Calculated properties

rev-vdW-DF2 gives isolated calcium adatom on an unsupported 2H-WS2 monolayer (remark: a shallow level, mostly set by the cell's size; depends on the cell's size; such values missed their lab check) a (+/0) thermodynamic transition level above the valence band edge of 1.30 eV, a (+/0) thermodynamic transition level below the conduction band edge of 0.57 eV and an ε(+1/0) vs. vacuum of -4.63 eV.
r2SCAN predicts that Pd on C's site in C [Fd-3m] (net spin 1 μB at charge +1 and 2 μB at charge 0) (remark: the spin is unsure; this method missed its lab check) has a (+/0) thermodynamic transition level above the valence band edge of 1.83 eV and a (+/0) thermodynamic transition level below the conduction band edge of 2.53 eV.
DD-RSH-CAM gives substitutional Ru on the Ga site (Ru(Ga)) in GaAl3P4 [P-43m] (alloy with an ordered atomic arrangement) (remark: less sure for a partly filled d or f shell; a charge may not be stable) a (−/2−) thermodynamic transition level above the valence band edge of 2.19 eV and a (−/2−) thermodynamic transition level below the conduction band edge of 0.27 eV.
HSE06 predicts that substitutional Ce on the Li site (Ce(Li)) in LiNbO3-type lithium tantalate (remark: a less sure level; may be too deep; less sure for a partly filled d or f shell; the host's gap is unsure; not checked against measurements) has a (2+/+) thermodynamic transition level above the valence band edge of 5.05 eV and a (2+/+) thermodynamic transition level below the conduction band edge of 0.38 eV.
HSE06 gives substitutional Pt on the Ta site (Pt(Ta)) in Ta3N5 (tantalum(V) nitride) [Cmcm] (8f position, CN = 6 (N), average neighbour distance 2.09 Å) (remark: spin-orbit coupling matters here, and is left out; less sure for a partly filled d or f shell) a (3+/−) thermodynamic transition level above the valence band edge of 1.02 eV and a (3+/−) thermodynamic transition level below the conduction band edge of 1.25 eV.
HSE06 predicts that substitutional Ag on the Y site (Ag(Y)) in YAG (YAG) (remark: less sure for a partly filled d or f shell; the host's gap may be too narrow) has a (0/−) thermodynamic transition level above the valence band edge of 1.50 eV, a (0/−) thermodynamic transition level below the conduction band edge of 4.79 eV, a (−/2−) thermodynamic transition level above the valence band edge of 2.78 eV and a (−/2−) thermodynamic transition level below the conduction band edge of 3.50 eV.
r²SCAN with HSE06 band edges gives substitutional Cd on the Sr site (Cd(Sr)) in cubic strontium titanate (remark: the carriers may be the host's own; a charge may not be stable; the host's gap is unsure; the carriers probably lie mostly on the host's atoms) a (2+/0) thermodynamic transition level above the valence band edge of 0.62 eV and a (2+/0) thermodynamic transition level below the conduction band edge of 2.71 eV.
G₀W₀@r²SCAN + r²SCAN+rVV10 relaxation energies predicts that substitutional Re on the Ge site (Re(Ge)) in cristobalite-like germanium diselenide [I-42d] (remark: spin-orbit coupling matters here, and is left out; less sure for a partly filled d or f shell; a charge may not be stable; not converged with the cell's size; not checked against measurements) has a (2+/+) thermodynamic transition level above the valence band edge of 0.18 eV and a (2−/3−) thermodynamic transition level above the valence band edge of 2.57 eV.
DD-RSH-CAM gives interstitial Co (Co(i)) in HfZrO4 (HZO) [P-1] (alloy with an ordered atomic arrangement) (remark: a lower state may be missing; less sure for a partly filled d or f shell; this method missed its lab check) a (3+/2+) thermodynamic transition level above the valence band edge of 1.40 eV, a (3+/2+) thermodynamic transition level below the conduction band edge of 5.13 eV, a (2+/+) thermodynamic transition level above the valence band edge of 4.37 eV and a (2+/+) thermodynamic transition level below the conduction band edge of 2.15 eV.
HSE06 + a hydrogenic model with r²SCAN's band mass gives interstitial Li in rock-salt PbSe [Fm-3m] (remark: a lower state may be missing; spin-orbit coupling matters here, and is left out; this method missed its lab check) a (+/0) thermodynamic transition level above the valence band edge of 0.72 eV and a (+/0) thermodynamic transition level below the conduction band edge of 0.00 eV.
r2SCAN gives substitutional Ti on the Si site (Ti(Si)) in sinoite (disilicon dinitride oxide) (total spin moment of 2 μB in the -2 charge state and 1 μB in the -3 charge state, with a metastable structure in the -2 charge state) (remark: one charge is never the lowest (negative U); this method missed its lab check) a (2−/3−) thermodynamic transition level above the valence band edge of 3.32 eV and a (2−/3−) thermodynamic transition level below the conduction band edge of 2.31 eV.
HSE06 gives substitutional C on the Si site (C(Si)) in β-silicon nitride (remark: the host's gap may be too narrow) a (+/0) thermodynamic transition level above the valence band edge of 0.44 eV, a (+/0) thermodynamic transition level below the conduction band edge of 5.33 eV, a (0/2−) thermodynamic transition level above the valence band edge of 4.25 eV and a (0/2−) thermodynamic transition level below the conduction band edge of 1.51 eV.
rev-vdW-DF2 gives an intralayer W interstitial in free-standing monolayer WSi2N4 (remark: such values missed their lab check) a (2+/+) thermodynamic transition level above the valence band edge of -0.58 eV, a (2+/+) thermodynamic transition level below the conduction band edge of 2.66 eV, an ε(+2/+1) vs. vacuum of -5.92 eV, a (−/2−) thermodynamic transition level above the valence band edge of 2.52 eV, a (−/2−) thermodynamic transition level below the conduction band edge of -0.44 eV and an ε(-1/-2) vs. vacuum of -2.83 eV.
DD-r²SCAN gives the B–Ge complex (B(Si)–Ge(Si)) in quartz (silica) [P3221] (total spin moment of 1 μB in the -2 charge state and 0 μB in the -3 charge state, with a metastable structure in the -2 charge state) (remark: it has rearranged away from the named sites; one charge is never the lowest (negative U); the pair isn't bound at some charges; an unsure charge correction) a (2−/3−) thermodynamic transition level above the valence band edge of 7.15 eV and a (2−/3−) thermodynamic transition level below the conduction band edge of 3.43 eV.
HISS predicts that the S–vacancy complex (S(O)–V(O)) in zincite (zinc oxide) (spin magnetic moments of 1 and 0 μB in charge states +1 and 0, respectively) (remark: one charge is never the lowest (negative U); this method missed its lab check) has a (+/0) thermodynamic transition level above the valence band edge of 2.05 eV and a (+/0) thermodynamic transition level below the conduction band edge of 1.41 eV.
G₀W₀@r²SCAN + r²SCAN relaxation energies gives substitutional N on the O site (N(O)) in HfSiO4 (hafnium silicate) [I41/amd] (remark: the host's gap may be too narrow; not converged with the cell's size; not checked against measurements) a (0/−) thermodynamic transition level above the valence band edge of 3.00 eV.
HISS predicts that the Si–vacancy complex (Si(Hf)–V(O)) in monoclinic hafnium oxide (at the O site with 3 Hf neighbors (average distance 2.08 Å), spin moment 0 μB in the -2 charge state and 1 μB in the -3 charge state, with the -2 charge state in a metastable structure) (remark: it has rearranged away from the named sites; one charge is never the lowest (negative U); this method missed its lab check) has a (2−/3−) thermodynamic transition level above the valence band edge of 5.61 eV and a (2−/3−) thermodynamic transition level below the conduction band edge of 0.97 eV.
r²SCAN+rVV10 with HSE06 band edges predicts that interstitial Mn (Mn(i)) in γ-indium monoselenide (remark: not converged with the cell's size; a lower state may be missing; less sure for a partly filled d or f shell; a charge may not be stable) has a (2+/+) thermodynamic transition level above the valence band edge of 0.99 eV, a (2+/+) thermodynamic transition level below the conduction band edge of 0.16 eV, a (+/0) thermodynamic transition level above the valence band edge of 1.07 eV and a (+/0) thermodynamic transition level below the conduction band edge of 0.08 eV.
DD-RSH-CAM gives substitutional Ir on the Mg site (Ir(Mg)) in magnesium aluminate spinel (remark: spin-orbit coupling matters here, and is left out; less sure for a partly filled d or f shell; the host's gap may be too wide) a (3+/2+) thermodynamic transition level above the valence band edge of 2.29 eV, a (3+/2+) thermodynamic transition level below the conduction band edge of 6.94 eV, a (2+/+) thermodynamic transition level above the valence band edge of 3.14 eV, a (2+/+) thermodynamic transition level below the conduction band edge of 6.09 eV, a (+/0) thermodynamic transition level above the valence band edge of 3.97 eV and a (+/0) thermodynamic transition level below the conduction band edge of 5.27 eV.
HSE06 predicts that substitutional vanadium on the Sn site in tetragonal rutile tin dioxide (spin magnetic moments of 1 and 2 μB in charge states 0 and -1, respectively) has a (0/−) thermodynamic transition level above the valence band edge of 2.75 eV and a (0/−) thermodynamic transition level below the conduction band edge of 0.11 eV.
r2SCAN gives substitutional Pd on the Zr site (Pd(Zr)) in monoclinic zirconia (spin magnetic moments of 1 and 0 μB in charge states -3 and -4, respectively) (remark: it has rearranged away from the named sites; this method missed its lab check) a (3−/4−) thermodynamic transition level above the valence band edge of 3.69 eV and a (3−/4−) thermodynamic transition level below the conduction band edge of 0.46 eV.
HSE06 gives Be on Zn's site in Zn2SnO4 [P4122] (on the 4a site with 6 O neighbours at a mean 2.13 Å) (remark: a charge may not be stable; the carriers may be the host's own; the host's gap may be too narrow) a (2+/+) thermodynamic transition level above the valence band edge of 0.38 eV and a (2+/+) thermodynamic transition level below the conduction band edge of 2.93 eV.
DD-RSH-CAM predicts that substitutional W on the As site (W(As)) in monoclinic arsenic triselenide [P21/c] (occupying 4e with 3 Se neighbours at an average 2.43 Å) (remark: a lower state may be missing; spin-orbit coupling matters here, and is left out; less sure for a partly filled d or f shell) has a (2+/+) thermodynamic transition level above the valence band edge of 0.57 eV, a (2+/+) thermodynamic transition level below the conduction band edge of 1.59 eV, a (+/0) thermodynamic transition level above the valence band edge of 0.87 eV, a (+/0) thermodynamic transition level below the conduction band edge of 1.29 eV, a (0/−) thermodynamic transition level above the valence band edge of 1.50 eV and a (0/−) thermodynamic transition level below the conduction band edge of 0.65 eV.
DD-PBE0 on r²SCAN geometries gives an Ag atom dissolved interstitially in amorphous AlN (lowest-energy site per supercell, averaged over supercells) (remark: not checked against measurements; a learned potential made the glass) a (+/−) thermodynamic transition level above the valence band edge of 2.74 eV.
r2SCAN gives substitutional F on the O site (F(O)) in ZrSiO4 (zirconium silicate) [I41/amd] (spin magnetic moments of 0 and 1 μB in charge states +1 and 0, respectively) (remark: one charge is never the lowest (negative U); this method missed its lab check) a (+/0) thermodynamic transition level above the valence band edge of 4.99 eV and a (+/0) thermodynamic transition level below the conduction band edge of 0.25 eV.
HSE06 + a hydrogenic model with r²SCAN's band mass gives substitutional Er on the Mg site (Er(Mg)) in MgZn3Se4 [P-43m] (alloy with an ordered atomic arrangement) (remark: the host's gap may be too narrow; this method missed its lab check; 4f levels left out) a (+/0) thermodynamic transition level above the valence band edge of 2.61 eV and a (+/0) thermodynamic transition level below the conduction band edge of 0.03 eV.
DD-RSH-CAM predicts that substitutional Ir on the Al site (Ir(Al)) in ScAl7N8 [Cm] (alloy with ordered site occupancy, 2a crystallographic site with 4 adjacent nitrogen atoms, 1.91 Å away on average) (remark: spin-orbit coupling matters here, and is left out; less sure for a partly filled d or f shell; a charge may not be stable) has a (3−/4−) thermodynamic transition level above the valence band edge of 5.79 eV and a (3−/4−) thermodynamic transition level below the conduction band edge of 0.22 eV.
HSE06 gives substitutional Ge on the S site (Ge(S)) in galena (lead sulfide) (remark: spin-orbit coupling matters here, and is left out; a charge may not be stable; a lower state may be missing; this method missed its lab check) a (2+/−) thermodynamic transition level above the valence band edge of 0.08 eV and a (2+/−) thermodynamic transition level below the conduction band edge of 0.72 eV.
r2SCAN predicts that a vacancy of Zn next to a vacancy of Zn in zinc-blende ZnSe [F-43m] (in its lowest form at each charge) (remark: the pair may not be bound; not checked against measurements) has a (2−/3−) thermodynamic transition level above the valence band edge of 1.01 eV, a d(ET − EV)/dp, -2/-3 level of -36 meV/GPa and a pressure coefficient of EC − ε(-2/-3) of 102 meV/GPa.
HSE06 predicts that the In–O complex (In(Si)–O(i)) in diamond cubic silicon (spin magnetic moments of 0 and 1 μB in charge states +1 and 0, respectively) has a (+/0) thermodynamic transition level above the valence band edge of 0.11 eV and a (+/0) thermodynamic transition level below the conduction band edge of 1.03 eV.
HSE06 predicts that the Mg–vacancy complex (Mg(Ga)–V(As)) in zinc-blende gallium arsenide (most stable geometry for each charge state) has a (0/−) thermodynamic transition level above the valence band edge of 1.07 eV, a d(ET − EV)/dp, 0/-1 level of -54 meV/GPa and a pressure coefficient of EC − ε(0/-1) of 171 meV/GPa.
r²SCAN+rVV10 gives an adatom of Sb on free-standing monolayer GaSe (remark: such values missed their lab check) a (2+/+) thermodynamic transition level above the valence band edge of -0.80 eV, a (2+/+) thermodynamic transition level below the conduction band edge of 3.39 eV, an ε(+2/+1) vs. vacuum of -6.88 eV, a (+/0) thermodynamic transition level above the valence band edge of 0.90 eV, a (+/0) thermodynamic transition level below the conduction band edge of 1.69 eV and an ε(+1/0) vs. vacuum of -5.18 eV.